At the AM05 level, C54 titanium disilicide in Fddd, no. 70 shows a density of states N(E) averaged over approximately E_F ± 0.4 eV of 0.375 states/eV per atom.
According to DFT-PBEsol, a (100) film of In3MgY4 (slab thickness ca. 10 Å, Miller indices {110} in the underlying cubic lattice, Pb substitution at the outermost In positions) has a vacuum work function of 3.74 eV.
According to r2SCAN+D3(BJ), Ga2SSb2Se2Te3 in Cm, no. 8 has a volume of 27.1 Å3/atom.
At the r2SCAN+SOC level, the (101) surface of AgCu4 in P4/mmm (10.6 Å film) shows a vacuum work function of 4.39 eV.
At the DFT-PBEsol level, O_{N} (site 2 of 8) in HfMo4N8W3 in Pm, no. 6 (site fraction 1/16) shows a density of states N(E) averaged over approximately E_F ± 0.4 eV of 0.375 states/eV per atom.
According to BEEF-vdW, the (010) surface of TaRu3Co2Al4 in Amm2 (8.4 Å film) has a net spin moment of 0.03 μB/atom.
At the DFT (r2SCAN) level, a (100) slab of P2PdRhSr in I-4m2, no. 119 (6.2 Å slab) shows a computed energy band gap of 0.00 eV.
At the optB88-vdW level, SeTa2 in P4/nmm, no. 129 shows a density of states N(E) averaged over approximately E_F ± 0.4 eV of 0.616 states/eV per atom.
According to DFT (r2SCAN), V_{Al}× (10-fold site) in Al9Co2Y3 in Immm, no. 71 (cell size N_atoms = 28) has a density of states N(E) averaged over approximately E_F ± 0.4 eV of 0.462 states/eV per atom.
At the HISS level, a (100) slab of BrCl5PtTl2 in I4mm, no. 107 (10.4 Å slab) shows an ionization energy of 8.11 eV.
At the r2SCAN+rVV10 level, a sheet of HfS8TiZr2 in Pm, no. 6 (2-layer stack) shows an electron affinity of 5.62 eV.
According to DFT-PBEsol, Zn_{Ga} in AsBGaP in R3m, no. 160 (-1.2% biaxial strain in the (0001) plane (indexed on the ordered cell), 1 in 7) has a computed widest gap in the density of states around E_F of 0.348 eV and a computed energy separation between the highest filled and lowest empty states of 0.000 eV.
At the DFT (r2SCAN) level, a (110) slab of IrNi5Zn4 in P4/mmm, no. 123 (7.4 Å slab) shows a density of states N(E) averaged over approximately E_F ± 0.2 eV of 0.678 states/eV per atom.
According to DFT (r2SCAN), Sc6Zn7 in R-3m, no. 166 has a ΔE_f of -0.30 eV/atom.
At the optB86b-vdW level, the (11-20) surface of CoWP2 in P63/mmc (8.2 Å film) (remark: doubtful: it includes the strain energy of another functional's geometry) shows an E_surf of 2.62 J/m2.
According to hybrid DFT (HSE06), Ba4Sr4Ca5 in I4/m has a computed energy band gap of 0.00 eV.
At the optB88-vdW level, V_{W}× in CrMo2N4W in P-6m2, no. 187 (cell size N_atoms = 32) shows a density of states N(E) averaged over approximately E_F ± 0.4 eV of 0.519 states/eV per atom.
According to HISS, a (100) slab of MgNa2Se4Sn in I-4, no. 82 (13.8 Å slab) has an ionization energy of 6.74 eV.
At the DFT (r2SCAN) level, Ga_{Al} in Al2LaZn2 in I4/mmm, no. 139 (site fraction 1/10) shows a density of states N(E) averaged over approximately E_F ± 0.4 eV of 0.297 states/eV per atom.
According to DFT (r2SCAN), Pb_{As} in AsNiTi2 in P-1, no. 2 (site fraction 1/8) has a density of states N(E) averaged over approximately E_F ± 0.4 eV of 0.813 states/eV per atom.
At the vdW-DF3-opt1 level, a neutral B vacancy in NbVB in I4/mmm (30-atom cell) shows a density of states N(E) averaged over approximately E_F ± 0.4 eV of 0.539 states/eV per atom.
According to r2SCAN+SOC, V_{Rh}× in Rh3Ru4 in P6_3/m, no. 176 (cell size N_atoms = 28) has a density of states N(E) averaged over approximately E_F ± 0.4 eV of 1.009 states/eV per atom.
According to MACE-MPA-0 (machine-learned potential), S8Ti3V in Immm, no. 71 (remark: doubtful: the cell and its end members may not have kept one structure) has a ΔE_mix vs. P42/mnm TiS2 and P42/mnm VS2 of 14.40 meV atom⁻¹.
At the DFT-PBEsol level, Co4CuNi5 in Cm, no. 8 shows a density of states N(E) averaged over approximately E_F ± 0.4 eV of 1.148 states/eV per atom, a spin polarization near E_F of -64.67 % and a largest single-site spin moment (m_max) of 1.710 Bohr magnetons.
At the DFT (r2SCAN) level, Al4B4CrMn3 in Cm, no. 8 (remark: doubtful: it includes the strain energy of another functional's geometry) shows a ΔE_mix vs. Cmmm MnAlB and Cmmm CrAlB of 1.737 meV atom⁻¹.
At the AM05 level, Ba4Bi2S in I4/mmm, no. 139 shows a volume of 43.8 Å3/atom.
According to DFT (LDA), a (010) slab of AsGa4InP4 in Cm, no. 8 (7.9 Å slab) (remark: doubtful: it includes the strain energy of another functional's geometry) has an E_surf of 0.86 J/m2.
According to DFT (r2SCAN), a neutral Ga vacancy in SrMg2AuGa in I4mm (25-atom cell) has an average outward displacement of the defect's nearest neighbors of 0.065 Å and a largest host-atom relaxation distance of 0.116 Å.
At the hybrid DFT (HSE06) level, Cs2VF2Br4 in I4/mmm shows a ΔE_f of -2.11 eV/atom.
According to DFT-PBEsol, a (010) slab of Ag3Ga2Zn3 in C2/m, no. 12 (8.5 Å slab) has an E_surf of 0.98 J/m2.
At the DFT-PBEsol level, As_{Se} (next to 1 Cu, 2 Mn and 1 Rh) in CuMnRhSe4 in Imma, no. 74 (site fraction 1/16) (remark: not the ground state) shows an energy of substitution of 0.65 eV.
At the HISS level, F6FeY in C2/m, no. 12 shows a largest single-site spin moment (m_max) of 4.324 Bohr magnetons.